First-principles data

compound  system  theory  remark  result
non-crystalline InGaZnO<sub>4</sub> formed by cooling at 3 kelvin per picosecond  Zn atom (bonded to 5 O; 2.87 Å from the defect) at interstitial H (charge -1; as H on metal; nearest metals In at 1.8 Å, Ga at 2.7 Å, Zn at 2.9 Å, Ga at 2.9 Å and In at 2.9 Å)  r2SCAN meta-GGA  such values missed their lab check; a learned potential made the glass; usually not the lowest form at this charge; includes a lasting rearrangement of the glass; the sign means little, as η is near 1  C_Q(⁶⁷Zn) -17.9 MHz; electric-field-gradient (EFG) asymmetry η 0.91
amorphous InGaZnO_x (In/Ga/Zn molar ratio 3/1/1)  Zn atom (bonded to 4 O; 3.83 Å from the defect) at interstitial H (charge +1; as a hydroxyl; nearest metals In at 2.6 Å, In at 2.6 Å, In at 3.0 Å, Ga at 3.2 Å and In at 3.8 Å)  HSE06 on r2SCAN geometries  such values missed their lab check; a learned potential made the glass  C_Q(⁶⁷Zn) 33.0 MHz
amorphous InGaZnO_x (In/Ga/Zn molar ratio 1/1/2)  Zn atom (bonded to 4 O at 1.89 to 2.01 Å), no defects, quench #3  HSE06 on r2SCAN geometries  such values missed their lab check; a learned potential made the glass  C_Q(⁶⁷Zn) 18.7 MHz
amorphous In-Zn-O with In:Zn = 1:2  Zn atom (bonded to 5 O; 3.36 Å from the defect) at an O vacancy (charge +2; the missing O was bonded to 3 In and 2 Zn; nearest metals Zn at 2.2 Å, In at 2.4 Å, In at 2.4 Å, Zn at 2.4 Å and In at 2.6 Å)  r2SCAN meta-GGA  such values missed their lab check; a learned potential made the glass  C_Q(⁶⁷Zn) 17.1 MHz; electric-field-gradient (EFG) asymmetry η 0.23
amorphous InGaZnO_x (In/Ga/Zn molar ratio 5/1/6)  Zn atom (bonded to 4 O; 3.59 Å from the defect) at an O vacancy holding one H (charge -1; as H on metal; the missing O was bonded to 2 In and 2 Zn; nearest metals Zn at 1.8 Å, In at 2.0 Å, Zn at 2.3 Å, In at 2.7 Å and In at 3.7 Å)  LAK on r2SCAN geometries  such values missed their lab check; a learned potential made the glass; it may ionize in a larger cell; metals trap two of the electrons, and in HSE06 such forms are almost never as stable as charge +1  C_Q(⁶⁷Zn) -12.1 MHz
amorphous InGaZnO_x (In/Ga/Zn molar ratio 1/1/4)  Zn atom (bonded to 4 O; 3.94 Å from the defect) at an O vacancy holding one H (charge -1; as H on metal; the missing O was bonded to 1 In, 1 Ga and 1 Zn; nearest metals Ga at 2.0 Å, In at 2.1 Å, Zn at 2.4 Å, In at 3.2 Å and Zn at 3.5 Å)  r2SCAN meta-GGA  such values missed their lab check; a learned potential made the glass; it may ionize in a larger cell; metals trap two of the electrons, and in HSE06 such forms are almost never as stable as charge +1; the sign means little, as η is near 1  C_Q(⁶⁷Zn) -14.5 MHz; electric-field-gradient (EFG) asymmetry η 0.95
amorphous Ga-Zn-O with Ga:Zn = 1:5  Zn atom (bonded to 4 O at 1.94 to 2.15 Å), no defects, quench #1  r2SCAN with semicore states  such values missed their lab check; a learned potential made the glass  C_Q(⁶⁷Zn) 21.8 MHz
amorphous In-Zn-O with In:Zn = 1:3  Zn atom (bonded to 4 O; to 5 O without the defect; 3.43 Å from the defect) at interstitial H (charge -1; as H on metal; nearest metals In at 2.0 Å, In at 2.1 Å, Zn at 2.4 Å, Zn at 2.6 Å and Zn at 2.7 Å)  LAK on r2SCAN geometries  such values missed their lab check; a learned potential made the glass; usually not the lowest form at this charge  C_Q(⁶⁷Zn) -11.3 MHz
amorphous Ga-Zn-O with Ga:Zn = 1:2  Zn atom (with a share of the trapped electrons; neighbours O at 1.95 and 2.09 Å; nearest metal Ga at 2.49 Å; 1.45 Å from the defect) at an O vacancy (charge 0; the missing O was bonded to 1 Ga and 2 Zn; nearest metals Zn at 1.4 Å, Ga at 1.5 Å, Zn at 2.2 Å, Ga at 3.2 Å and Ga at 3.5 Å)  HSE06 on r2SCAN geometries  such values missed their lab check; a learned potential made the glass  C_Q(⁶⁷Zn) 38.3 MHz; electric-field-gradient (EFG) asymmetry η 0.66
amorphous In-Zn oxide (In:Zn = 1:1)  Zn atom (bonded to 4 O; 3.97 Å from the defect) at interstitial H (charge -1; as H on metal; nearest metals In at 2.0 Å, In at 2.0 Å, Zn at 2.8 Å, In at 2.9 Å and In at 3.8 Å)  LAK on r2SCAN geometries  such values missed their lab check; a learned potential made the glass; usually not the lowest form at this charge; the sign means little, as η is near 1  C_Q(⁶⁷Zn) 21.5 MHz
amorphous InGaZnO_x (In/Ga/Zn molar ratio 2/3/1)  Zn atom (bonded to 4 O; to 5 O without the defect; 3.38 Å from the defect) at an O vacancy (charge 0; the missing O was bonded to 2 In and 1 Ga; nearest metals In at 2.2 Å, In at 2.3 Å, Ga at 2.9 Å, In at 3.0 Å and Zn at 3.4 Å)  r2SCAN meta-GGA  such values missed their lab check; a learned potential made the glass; it may ionize in a larger cell  C_Q(⁶⁷Zn) -21.5 MHz; electric-field-gradient (EFG) asymmetry η 0.57
amorphous Ga-Zn-O with Ga:Zn = 1:1  Zn atom (bonded to 4 O and 1 H; to 4 O without the defect; 1.91 Å from the defect) at an O vacancy holding one H (charge -1; as H on metal; the missing O was bonded to 2 Ga and 1 Zn; nearest metals Ga at 1.9 Å, Zn at 1.9 Å, Ga at 2.4 Å, Zn at 3.2 Å and Ga at 3.3 Å)  HSE06 on r2SCAN geometries  such values missed their lab check; a learned potential made the glass; metals trap two of the electrons, and in HSE06 such forms are almost never as stable as charge +1  C_Q(⁶⁷Zn) -24.1 MHz
amorphous InGaZnO_x (In/Ga/Zn molar ratio 2/1/3)  Zn atom (neighbours O at 1.98, 2.00 and 2.02 Å; H at 1.59 Å; nearest metal In at 2.87 Å; 1.59 Å from the defect) at an O vacancy holding one H (charge +1; as H on metal; the missing O was bonded to 1 In and 2 Zn; nearest metals Zn at 2.0 Å, Zn at 2.2 Å, In at 2.5 Å, Zn at 3.0 Å and In at 3.1 Å)  r2SCAN meta-GGA  such values missed their lab check; a learned potential made the glass  C_Q(⁶⁷Zn) -21.4 MHz; electric-field-gradient (EFG) asymmetry η 0.37
amorphous InGaZnO_x (In/Ga/Zn molar ratio 3/1/2)  Zn atom (bonded to 4 O; 3.71 Å from the defect) at an O vacancy holding one H (charge +1; as H on metal; the missing O was bonded to 3 In and 1 Ga; nearest metals In at 2.0 Å, In at 2.2 Å, In at 2.3 Å, Ga at 2.8 Å and Zn at 3.2 Å)  HSE06 on r2SCAN geometries  such values missed their lab check; a learned potential made the glass  C_Q(⁶⁷Zn) 32.7 MHz
amorphous InGaZnO_x (In/Ga/Zn molar ratio 1/3/6)  Zn atom (bonded to 4 O at 1.92 to 2.05 Å), no defects, quench #2  r2SCAN with semicore states  such values missed their lab check; a learned potential made the glass  C_Q(⁶⁷Zn) 17.0 MHz
amorphous In-Zn-O with In:Zn = 1:5  Zn atom (bonded to 4 O; 3.61 Å from the defect) at interstitial H (charge -1; as a hydroxyl; nearest metals Zn at 2.3 Å, Zn at 2.4 Å, Zn at 2.4 Å, Zn at 2.5 Å and In at 2.8 Å)  HSE06 on r2SCAN geometries  such values missed their lab check; a learned potential made the glass; it may ionize in a larger cell; metals trap two of the electrons, and in HSE06 such forms are almost never as stable as charge +1  C_Q(⁶⁷Zn) 25.8 MHz